With PBEsol, we obtain for a neutral Pb vacancy (site 2 of 2) in Pb3Se2Te (Immm) (30-atom cell, from the pure elements) (remark: doubtful) an E_f of 1.7 eV.
Calculations on neutral antisite germanium on the silicon sublattice (Ge_Si) in ordered HfVGe₀.₅Si₀.₅ (P4mm, tetragonal) (24-atom cell, μi = μi(pure element)) with PET-MAD-S 1.6 (machine-learned potential) yield an E_f of 0.3 eV.
With RPBE, we obtain for a neutral silicon vacancy defect (Vac_Si) in tetragonal tungsten disilicide (biaxially strained by -3.6% in the (001) plane, supercell of 27 atoms, tungsten-rich) an E_f of 0.9 eV.
With PBEsol, we obtain for a neutral nitrogen vacancy defect (Vac_N) (site 1 of 4) in CrMoN₂ (P3m1, trigonal) (32-atom cell, μi = μi(pure element)) an E_f of 1.5 eV.
With SevenNet-0+D3(BJ) (machine-learned potential), we obtain for a neutral oxygen vacancy defect (Vac_O) (6-fold site) in Rb₂Hf₂O₅ (P4/mmm, tetragonal) (36-atom cell, μi = μi(pure element)) an E_f of 7.1 eV.
Calculations on a neutral tellurium vacancy defect (Vac_Te) (site 1 of 3) in ordered W₀.₅Mo₀.₅Se₀.₅Te₁.₅ (P3m1, trigonal) (24-atom cell, μi = μi(pure element)) with PBE (remark: doubtful: it includes the strain energy of another functional's geometry) yield an E_f of 2.2 eV.
With PBEsol, we obtain for neutral antisite germanium on the arsenic sublattice (Ge_As) in chalcopyrite cadmium germanium arsenide (32-atom cell, μi = μi(pure element)) an E_f of 0.9 eV.
Calculations on a neutral tungsten vacancy defect (Vac_W) in WTiS₂Te₂ (P6̄m2, hexagonal) (24-atom cell, μi = μi(pure element)) with PET-OMat-S (machine-learned potential) (remark: doubtful: it includes the strain energy of another functional's geometry) yield an E_f of 5.5 eV.
Calculations on a neutral selenium vacancy defect (Vac_Se) (site 5 of 5) in ordered Hf₀.₂Zr₀.₈Se₂ (R3̄m, rhombohedral) (45-atom cell, μi = μi(pure element)) with PBEsol yield an E_f of 0.5 eV.
With MACE-MPA-0+D3(BJ) (machine-learned potential), we obtain for a neutral oxygen vacancy defect (Vac_O) (site 6 of 6) in Zn₃InAlO₆ (R3m, rhombohedral) (33-atom cell, μi = μi(pure element)) an E_f of 4.8 eV.
Calculations on neutral antisite aluminum on the phosphorus sublattice (Al_P) in ordered AlAs₀.₇₅P₀.₂₅ (P4̄3m, cubic) (64-atom cell, μi = μi(pure element)) with PBEsol yield an E_f of 4.1 eV.
With PBE, we obtain for a neutral tungsten vacancy defect (Vac_W) in MnP-type tungsten phosphide (Pnma, orthorhombic) (P-rich case, periodic cell with 32 atoms) an E_f of 0.2 eV.